First-principles data

K2Sb2Al2O7 (space group P-3m1, trigonal), +2.4% shear deformation between [1-100] and [0001]
functional: r²SCAN+D3(BJ)-ATM
lowest q = 0 optical phonon frequency ν_opt (minus sign if imaginary): 48.83 cm^-1
mean electronic dielectric constant ε∞: 3.042
n_avg (long-wavelength limit, mean over directions): 1.744

TiSe2 (titanium diselenide), atomically thin sheet
functional: r²SCAN+SOC
lowest q = 0 optical phonon frequency ν_opt (minus sign if imaginary): 122.7 cm^-1

Pb3ZnTe4 (space group R-3m, rhombohedral)
functional: MACE-MPA-0 (machine-learned potential)
lowest q = 0 optical phonon frequency ν_opt (minus sign if imaginary): -25.62 cm^-1

Sr2HfPbO6 (space group Pmm2, orthorhombic)
functional: MACE-MPA-0 (machine-learned potential)
lowest q = 0 optical phonon frequency ν_opt (minus sign if imaginary): -46.30 cm^-1

NaCl-type barium telluride, uniaxial strain ∥ [001]: +1.2%
functional: GGA-PBEsol
lowest q = 0 optical phonon frequency ν_opt (minus sign if imaginary): 86.39 cm^-1
mean electronic dielectric constant ε∞: 6.264
n_avg (long-wavelength limit, mean over directions): 2.503
lab value: unstrained BaTe (Fm-3m): refractive index 2.44 (at 589 nm); unstrained BaTe (rock-salt, Fm-3m): electronic permittivity 5.66

AuGaF4 (space group Cmmm, orthorhombic)
functional: PET-MAD-S 1.6+D3(BJ) (machine-learned potential)
lowest q = 0 optical phonon frequency ν_opt (minus sign if imaginary): 15.54 cm^-1

Heusler TiFe2Sn
functional: LDA
lowest q = 0 optical phonon frequency ν_opt (minus sign if imaginary): 240.1 cm^-1

Ga4PN3 (space group P-43m, cubic), P = 5 GPa
functional: LDA
lowest q = 0 optical phonon frequency ν_opt (minus sign if imaginary): 152.3 cm^-1

MoSSe (space group P-6m2, hexagonal), P = 1 GPa
functional: PBE+D3(BJ)
lowest q = 0 optical phonon frequency ν_opt (minus sign if imaginary): 37.68 cm^-1

Si3C5 (space group P-43m, cubic)
functional: GGA-PBEsol
lowest q = 0 optical phonon frequency ν_opt (minus sign if imaginary): 372.5 cm^-1

HfTa (space group P4/mmm, tetragonal)
functional: AM05
lowest q = 0 optical phonon frequency ν_opt (minus sign if imaginary): 67.16 cm^-1

silicon-XII
functional: PET-OMAD-S (machine-learned potential)
lowest q = 0 optical phonon frequency ν_opt (minus sign if imaginary): 115.8 cm^-1

TiSiC2 (space group R3m, rhombohedral)
functional: GGA-PBEsol
lowest q = 0 optical phonon frequency ν_opt (minus sign if imaginary): 164.2 cm^-1
mean electronic dielectric constant ε∞: 13.28
n_avg (long-wavelength limit, mean over directions): 3.644

CuPt-ordered In2AsSb (space group R3m)
functional: PBE+D3
lowest q = 0 optical phonon frequency ν_opt (minus sign if imaginary): 34.92 cm^-1

δ-titanium mononitride, uniaxial strain ∥ [111]: +1%
functional: PET-OMAD-S (machine-learned potential)
lowest q = 0 optical phonon frequency ν_opt (minus sign if imaginary): 529.3 cm^-1

Fe3Ag (space group Pm-3m, cubic)
functional: GGA-PBE
lowest q = 0 optical phonon frequency ν_opt (minus sign if imaginary): 175.8 cm^-1

Cu3Mg2CdSb4 (space group P-42m, tetragonal)
functional: PET-OMat-S (machine-learned potential)
lowest q = 0 optical phonon frequency ν_opt (minus sign if imaginary): -27.18 cm^-1

AuInSe2 (space group P3m1, trigonal)
functional: MACE-MPA-0 (machine-learned potential)
lowest q = 0 optical phonon frequency ν_opt (minus sign if imaginary): 23.74 cm^-1

GeTiO4 (space group F-43m, cubic), -3% biaxial strain parallel to (001)
functional: GGA-PBE
lowest q = 0 optical phonon frequency ν_opt (minus sign if imaginary): -94.32 cm^-1
mean electronic dielectric constant ε∞: 2.651
n_avg (long-wavelength limit, mean over directions): 1.628
signed birefringence (nε − nω): 0.050

MgCuSn2H6 (space group Amm2, orthorhombic)
functional: MACE-MPA-0 (machine-learned potential)
lowest q = 0 optical phonon frequency ν_opt (minus sign if imaginary): -487.3 cm^-1

ZrSi3C2Ge2 (space group Pmm2, orthorhombic)
functional: PET-MAD-S 1.6 (machine-learned potential)
lowest q = 0 optical phonon frequency ν_opt (minus sign if imaginary): 53.13 cm^-1

SnSe (tin(II) selenide), atomically thin sheet, +2% in-plane biaxial strain
functional: PET-OMat-S (machine-learned potential)
lowest q = 0 optical phonon frequency ν_opt (minus sign if imaginary): 47.74 cm^-1

BaCdF2Cl2 (space group R-3m, rhombohedral)
functional: PET-OMAD-S+D3(BJ) (machine-learned potential)
lowest q = 0 optical phonon frequency ν_opt (minus sign if imaginary): -138.8 cm^-1

NiPS3 (nickel thiophosphate), atomically thin sheet, +3% in-plane biaxial strain
functional: LDA
remark: doubtful
lowest q = 0 optical phonon frequency ν_opt (minus sign if imaginary): 115.6 cm^-1

In4NP2As (space group R3m, rhombohedral)
functional: GFN1-xTB (tight binding)
lowest q = 0 optical phonon frequency ν_opt (minus sign if imaginary): 19.71 cm^-1

ordered GaSb0.8As0.2 (space group R3m, rhombohedral)
functional: PET-OMat-S (machine-learned potential)
lowest q = 0 optical phonon frequency ν_opt (minus sign if imaginary): 33.20 cm^-1

Ruddlesden-Popper strontium orthostannate (space group I4/mmm, tetragonal)
functional: rigid-ion Morse (force field)
lowest q = 0 optical phonon frequency ν_opt (minus sign if imaginary): 88.52 cm^-1

Sb2SSeTe, atomically thin sheet
functional: GGA-PBE
lowest q = 0 optical phonon frequency ν_opt (minus sign if imaginary): 41.29 cm^-1

ordered InP0.5As0.5 (space group P-4m2, tetragonal), P = 2 GPa
functional: PET-OMAD-S (machine-learned potential)
lowest q = 0 optical phonon frequency ν_opt (minus sign if imaginary): 53.41 cm^-1

MgHfO3 (magnesium hafnate) (space group P4mm, tetragonal)
functional: LDA
lowest q = 0 optical phonon frequency ν_opt (minus sign if imaginary): 59.49 cm^-1
mean electronic dielectric constant ε∞: 3.927
n_avg (long-wavelength limit, mean over directions): 1.982
signed birefringence (nε − nω): -0.010

AuGaSi (space group F-43m, cubic)
functional: GGA-PBE
lowest q = 0 optical phonon frequency ν_opt (minus sign if imaginary): 80.88 cm^-1

layered LiCoO2 (space group R-3m), +1% uniaxial strain along [0001]
functional: PET-OMAD-S (machine-learned potential)
lowest q = 0 optical phonon frequency ν_opt (minus sign if imaginary): 235.3 cm^-1